Simulation summary

Compound	Space group	Method	Result
potassium tantalum sulfide K4Ta2S11	P-1, No. 2	HSE06	calculated smallest direct band-gap energy Eg,dir 2.63 eV; calculated band gap in the presence of spin-orbit coupling 2.60 eV; calculated smallest same-k valence-to-conduction gap with SOC 2.62 eV
La2Au4SnSb	P-3m1	r²SCAN	Sb 5p orbital occupancy per atom 3.7; barycentre of the filled part of the Sb 5p band referenced to the Fermi energy -2.93 eV
lithium titanium molybdenum oxide LiTiMoO4	Cmcm, No. 63	r2SCAN+U	largest sphere-integrated spin magnetic moment 1.72 μB; energy by which the best altermagnetic configuration is favored over the best non-altermagnetic one -1.4 meV per magnetic atom
Eu5O4(SeO3)2Cl3	C2/m, No. 12	r²SCAN	Eu 5d orbital occupancy per atom 1.1; DOS-weighted average of E − E_VBM over occupied Eu 5d states -2.96 eV; Eu 4f orbital occupancy per atom 6.2; DOS-weighted average of E − E_VBM over occupied Eu 4f states -1.18 eV; Se 4p orbital occupancy per atom 2.1; DOS-weighted average of E − E_VBM over occupied Se 4p states -5.70 eV